Rb₂Li₂ZrSe₄ (No. 21)
functional: PBEsol
density: 3.745 g/cm³
mean distance to the nearest neighbour: 2.778 Å
lattice constant a: 6.227 Å
lattice constant b: 13.58 Å
lattice constant c: 6.205 Å
mean distance from the Se site to its 3 nearest neighbours: 2.578 Å

PuGa₃ (No. 221)
functional: PBEsol
density: 10.21 g/cm³
mean distance to the nearest neighbour: 2.965 Å
lattice constant a: 4.193 Å
mean distance from the Ga site to its 12 nearest neighbours: 2.965 Å
measured: PuGa3 (Ni3Sn type, P63/mmc): density 9.48 g/cm³ (X-ray)